Computed values

When SeS (C2) is calculated with r2SCAN+rVV10 and r2SCAN, the ν of the strongest IR band is 419 cm⁻¹, the IR intensity of the most intense mode is 15.4 km/mol, the total IR intensity is 25.8 km/mol and the highest longitudinal-optic (LO) polar mode frequency is 421 cm⁻¹. We ran r2SCAN+U and HSE06 on Sr6Mn5O15 (R32) and found that its ν of the strongest IR band is 332 cm⁻¹, its IR intensity of the most intense mode is 3005 km/mol, its total IR intensity is 19134 km/mol and its highest longitudinal-optic (LO) polar mode frequency is 726 cm⁻¹. When szomolnokite (FeSO4·H2O) (C2/c) is calculated with r2SCAN+U and HSE06, the ν of the strongest IR band is 3426 cm⁻¹, the IR intensity of the most intense mode is 2115 km/mol, the total IR intensity is 7388 km/mol and the highest longitudinal-optic (LO) polar mode frequency is 3490 cm⁻¹. When KNO2 (potassium nitrite) (Cm, no. 8) is calculated with DFT (r2SCAN), the ν of the strongest IR band is 1243 cm⁻¹, the IR intensity of the most intense mode is 1043 km/mol, the total IR intensity is 1265 km/mol and the highest longitudinal-optic (LO) polar mode frequency is 1361 cm⁻¹. When TlCdBr3 (Pnma) is calculated with r2SCAN+rVV10 and r2SCAN, the ν of the strongest IR band is 117 cm⁻¹, the IR intensity of the most intense mode is 105 km/mol, the total IR intensity is 496 km/mol and the highest longitudinal-optic (LO) polar mode frequency is 177 cm⁻¹. When Ag3 S4 Ta1 (P-43m, no. 215) is calculated with r2SCAN+rVV10 and r2SCAN, the ν of the strongest IR band is 373 cm⁻¹, the IR intensity of the most intense mode is 445 km/mol, the total IR intensity is 509 km/mol and the highest longitudinal-optic (LO) polar mode frequency is 383 cm⁻¹. When B2 Fe1 O6 Sn1 (P-1, no. 2) is calculated with r2SCAN+U and HSE06, the ν of the strongest IR band is 1246 cm⁻¹, the IR intensity of the most intense mode is 2724 km/mol, the total IR intensity is 8195 km/mol and the highest longitudinal-optic (LO) polar mode frequency is 1407 cm⁻¹. When As1 Ba1 K1 O4 (Pnma, no. 62) is calculated with DFT (r2SCAN), the ν of the strongest IR band is 804 cm⁻¹, the IR intensity of the most intense mode is 687 km/mol, the total IR intensity is 3191 km/mol and the highest longitudinal-optic (LO) polar mode frequency is 871 cm⁻¹. When PbCrO(BO3) (Pnma) is calculated with r2SCAN+U and HSE06, the ν of the strongest IR band is 1233 cm⁻¹, the IR intensity of the most intense mode is 1833 km/mol, the total IR intensity is 6589 km/mol and the highest longitudinal-optic (LO) polar mode frequency is 1332 cm⁻¹. We ran r2SCAN and HSE06 on CuMg(SO4)2 (P21/c) and found that its ν of the strongest IR band is 1199 cm⁻¹, its IR intensity of the most intense mode is 1513 km/mol, its total IR intensity is 8226 km/mol and its highest longitudinal-optic (LO) polar mode frequency is 1295 cm⁻¹. When Ga1 Mo1 O6 Sb1 (P42nm, no. 102) is calculated with r2SCAN and HSE06, the ν of the strongest IR band is 433 cm⁻¹, the IR intensity of the most intense mode is 2840 km/mol, the total IR intensity is 8832 km/mol and the highest longitudinal-optic (LO) polar mode frequency is 764 cm⁻¹. We ran r2SCAN and HSE06 on PtVO4 (I41md) and found that its ν of the strongest IR band is 203 cm⁻¹, its IR intensity of the most intense mode is 1120 km/mol, its total IR intensity is 7471 km/mol and its highest longitudinal-optic (LO) polar mode frequency is 771 cm⁻¹.